Simulation summary

* O vacancy near the amorphous HfO2/amorphous InGa3Zn2O8 interface, 5.5 Å into the amorphous HfO2 from interface 2, at a site bonded to 4 Hf: DFT-HSE06 (remark: one site in one model; one charge is only metastable; a nearby site is lower; a lower state of another sort isn't counted; a lower structure may be missing; this method missed its lab check; includes rebonding) energy of the vertical +1 → +2 charge transition level measured from the valence band edge of amorphous InGa3Zn2O8 1.84 eV, Franck-Condon relaxation energy in charge state +2 after the vertical transition from +1 1.26 eV, configuration coordinate displacement ΔQ for the +2/+1 transition 15.5 amu^½ Å
* oxygen interstitial near the heterointerface of an amorphous Al2O3 film on amorphous InGa3Zn2O8, 2.9 Å into the amorphous Al2O3 from interface 2, bonded to 4 Al at charge +2, bonded to 3 Al at charge -2: DFT-HSE06 (remark: one site in one model; a metastable level; the glass itself may hold the carrier; this method missed its lab check; includes rebonding) energy of the vertical -1 → -2 charge transition level measured from the valence band edge of amorphous InGa3Zn2O8 3.70 eV, Franck-Condon relaxation energy in charge state -2 after the vertical transition from -1 1.84 eV, energy of the vertical -2 → -1 charge transition level measured from the valence band edge of amorphous InGa3Zn2O8 0.50 eV, Franck-Condon relaxation energy in charge state -1 after the vertical transition from -2 1.36 eV, configuration coordinate displacement ΔQ for the -1/-2 transition 7.0 amu^½ Å